Simulation summary

DFT-HSE06 predicts that a complex of substitutional O on the As site and H in an interstitial position in zinc-blende gallium monoarsenide (charge +1, spin 1/2, about Cs symmetry, nucleus: As with 4 Ga at 2.45 to 2.46 Å, 2.45 Å from the atom with the most spin) (remark: this charge is never the stable one; the isotropic part lacks core polarization; in a test radical the isotropic part was over 25% off the all-electron value) has an isotropic ⁷⁵As hyperfine coupling a of 49.2 MHz and an axial ⁷⁵As hyperfine coupling b (A∥ = a + 2b) of 14.1 MHz.